First-principles data

## Ca2NiZn3Ge4 [P-4m2]
DFT (r2SCAN) results
formation enthalpy: -0.38 eV atom⁻¹

## CeCd(AsO4)2 [I-4m2]
DFT (r2SCAN) results
formation enthalpy: -1.98 eV atom⁻¹

## Li2TlMnCl6 [P-1]
r2SCAN+U+rVV10 results
formation enthalpy: -1.54 eV atom⁻¹

## AgBiO2 [P63/mmc]
DFT (r2SCAN) results
formation enthalpy: -0.76 eV atom⁻¹